Task: estimate the HSE06 hybrid DFT result for AlK3Te3 [P21/c, no. 14].
Answer: theoretical band gap 2.99 eV

Q: What does DD-r²SCANH with spin-orbit coupling give for O16Sn7Ti [Immm, no. 71]?
A: The theoretical band gap is 4.39 eV.